Calculated properties

At the HSE06 on r2SCAN geometries level, a Ga atom (bonded to 4 O; 2.96 Å from the defect) at an O vacancy holding one H (charge +1; as H on metal; the missing O was bonded to 2 In and 1 Zn; nearest metals Zn at 1.9 Å, In at 2.1 Å, In at 2.3 Å, Ga at 3.2 Å and Ga at 3.3 Å) in a-InGaZnO4 obtained at a quenching rate of 270 K ps⁻¹ (remark: such values missed their lab check; a learned potential made the glass) shows a ⁷¹Ga quadrupole coupling constant (C_Q) of -14.7 MHz.